DFT results

When hexagonal NbAu2 (P6/mmm, hexagonal) (-4.5% biaxial strain in the (11-20) plane) is calculated with hybrid DFT (HSE06), the theoretical band gap is 0.0 eV.

When tetragonal HfRh4Ag2Si (P4/mmm, tetragonal) is calculated with HSEsol+SOC, the theoretical band gap is 0.0 eV.

We ran DFT-PBEsol on cubic Hf3N4 (I-43d, cubic) (-1.2% uniaxial strain along [111]) and found that its mean electron mass is 0.35 electron masses.

We ran PET-OMat-S (machine-learned potential) on tetragonal Ti3MnPd4 (P4/mmm, tetragonal) (-2.4% biaxial strain in the (001) plane) and found that its volume is 15 Å³ per atom.

When an atomically thin sheet of ZrSnSSe3 (-1% uniaxial strain in its plane, at right angles to a shortest lattice vector) is calculated with DFT (r2SCAN), the theoretical smallest direct gap is 0.817 eV.

When tetragonal Ba2Au4GaGe3 (P-4m2, tetragonal) is calculated with MACE-MPA-0 (machine-learned potential), the shear modulus (Hill average) is 27.65 GPa, the Young's modulus (Hill average) is 72.84 GPa, the elastic constant C11 is 107.7 GPa, the elastic constant C12 is 36.09 GPa, the elastic constant C13 is 53.71 GPa and the elastic constant C33 is 94.79 GPa.

We ran hybrid DFT (HSE06) on trigonal Al5InP2As4 (P3m1, trigonal) (+2% uniaxial strain along [1-100]) and found that its theoretical smallest direct gap is 1.903 eV, its hole mass (harmonic mean over directions) is 0.310 m_e, its energy relative to the unstrained cell is 3.260 meV/atom and its uniaxial stress, positive in tension is 2.259 GPa.

We ran MACE-MPA-0 (machine-learned potential) on Sc4GeTe3 (Pm-3m) (Immm order with 50% unlike pairs) and found that its energy of formation is -1.0 eV per atom.